Calculated properties

Compound, System, Method, Remark, Result
amorphous Ga-Zn-O with Ga:Zn = 2:1, "Ga atom (bonded to 4 O at 1.82 to 1.92 Å), defect-free, melt-quenched sample 5", r2SCAN with semicore states, "such values missed their lab check; a learned potential made the glass; the sign means little, as η is near 1", quadrupole coupling C_Q of ⁷¹Ga -23.0 MHz
amorphous Ga2O3, "Ga atom (bonded to 4 O; 2.76 Å from the defect) at an O vacancy (charge 0; the missing O was bonded to 3 Ga; nearest metals Ga at 1.4 Å, Ga at 1.8 Å, Ga at 2.2 Å, Ga at 2.8 Å and Ga at 3.0 Å)", HSE06 on r2SCAN geometries, such values missed their lab check; a learned potential made the glass, quadrupole coupling C_Q of ⁷¹Ga 14.1 MHz
amorphous In-Ga-O with In:Ga = 1:5, "Ga atom (neighbours O at 1.90, 1.93, 1.94 and 1.99 Å; H at 1.67 Å; nearest metal Ga at 2.94 Å; 1.67 Å from the defect) at an O vacancy holding two H (charge 0; as two H on metals; the missing O was bonded to 3 Ga; nearest metals Ga at 2.0 Å, Ga at 2.1 Å, Ga at 2.5 Å, Ga at 3.4 Å and In at 3.5 Å)", LAK on r2SCAN geometries, such values missed their lab check; a learned potential made the glass, quadrupole coupling C_Q of ⁷¹Ga 15.3 MHz; field-gradient asymmetry η 0.32
amorphous In-Ga-O with In:Ga = 2:1, "Ga atom (bonded to 4 O; to 5 O without the defect; 3.24 Å from the defect) at an O vacancy holding one H (charge -1; as H on metal; the missing O was bonded to 2 In and 2 Ga; nearest metals In at 1.9 Å, Ga at 2.1 Å, In at 2.2 Å, Ga at 2.3 Å and Ga at 3.4 Å)", r2SCAN, "such values missed their lab check; a learned potential made the glass; it may ionize in a larger cell; metals trap two of the electrons, and in HSE06 such forms are almost never as stable as charge +1; includes a lasting rearrangement of the glass", quadrupole coupling C_Q of ⁷¹Ga -11.9 MHz; field-gradient asymmetry η 0.56
amorphous InGaZnO_x (In/Ga/Zn molar ratio 1/4/1), "Ga atom (bonded to 4 O at 1.83 to 1.93 Å), defect-free, melt-quenched sample 4", r2SCAN with semicore states, such values missed their lab check; a learned potential made the glass, quadrupole coupling C_Q of ⁷¹Ga 19.7 MHz
amorphous Ga-Zn-O with Ga:Zn = 5:1, "Ga atom (bonded to 5 O; 3.77 Å from the defect) at an O vacancy holding two H (charge 0; as two H on metals; the missing O was bonded to 3 Ga; nearest metals Ga at 1.8 Å, Ga at 2.1 Å, Ga at 2.2 Å, Ga at 3.1 Å and Zn at 3.4 Å)", r2SCAN, such values missed their lab check; a learned potential made the glass, quadrupole coupling C_Q of ⁷¹Ga -20.8 MHz; field-gradient asymmetry η 0.50
amorphous In-Ga-O with In:Ga = 1:2, "Ga atom (bonded to 5 O at 1.87 to 1.98 Å) (the lower in coupling of 2 such), defect-free, melt-quenched sample 7", r2SCAN with semicore states, such values missed their lab check; a learned potential made the glass, quadrupole coupling C_Q of ⁷¹Ga 11.0 MHz
amorphous InGaZnO_x (In/Ga/Zn molar ratio 2/3/1), "Ga atom (bonded to 4 O; 3.89 Å from the defect) at an O vacancy (charge +2; the missing O was bonded to 1 In, 1 Ga and 1 Zn; nearest metals Zn at 1.7 Å, Ga at 1.9 Å, In at 2.3 Å, Ga at 3.5 Å and Ga at 3.8 Å)", HSE06 on r2SCAN geometries, such values missed their lab check; a learned potential made the glass, quadrupole coupling C_Q of ⁷¹Ga 16.0 MHz